DFT results

3-layer InSe with AbbA BccB CaaC stacking (sites lettered from the bottom, anions in capitals) was studied in optB86b-vdW (remark: not checked against measurements), where its vdW gap d$_{vdW}$ between layers 1 and 2 from the bottom (atomic plane to atomic plane) equals 3.011 angstrom and its vdW gap d$_{vdW}$ between layers 2 and 3 from the bottom (atomic plane to atomic plane) equals 3.011 angstrom.

Within DFT (LDA), a 5-layer stack of WS2 in AbA BcB CaC BcB CbC stacking (sites lettered from the bottom, anions in capitals) (remark: not checked against measurements) is found to have a vdW gap d$_{vdW}$ between layers 1 and 2 from the bottom (atomic plane to atomic plane) of 2.936 angstrom, a vdW gap d$_{vdW}$ between layers 2 and 3 from the bottom (atomic plane to atomic plane) of 2.940 angstrom, a vdW gap d$_{vdW}$ between layers 3 and 4 from the bottom (atomic plane to atomic plane) of 2.942 angstrom and a vdW gap d$_{vdW}$ between layers 4 and 5 from the bottom (atomic plane to atomic plane) of 2.949 angstrom.

a 3-layer stack of MoSi2N4 in AbBcBbA BcCaCcB CbBaBbC stacking (sites lettered from the bottom, anions in capitals) was studied in rev-vdW-DF2 (remark: not checked against measurements), where its vdW gap d$_{vdW}$ between layers 1 and 2 from the bottom (atomic plane to atomic plane) equals 2.994 angstrom and its vdW gap d$_{vdW}$ between layers 2 and 3 from the bottom (atomic plane to atomic plane) equals 2.892 angstrom.

5L WSe$_2$ (AbA BcB AbA BaB AbA) (sites lettered from the bottom, anions in capitals) was studied in optB86b-vdW (remark: not checked against measurements), where its vdW gap d$_{vdW}$ between layers 1 and 2 from the bottom (atomic plane to atomic plane) equals 3.197 angstrom, its vdW gap d$_{vdW}$ between layers 2 and 3 from the bottom (atomic plane to atomic plane) equals 3.198 angstrom, its vdW gap d$_{vdW}$ between layers 3 and 4 from the bottom (atomic plane to atomic plane) equals 3.189 angstrom and its vdW gap d$_{vdW}$ between layers 4 and 5 from the bottom (atomic plane to atomic plane) equals 3.188 angstrom.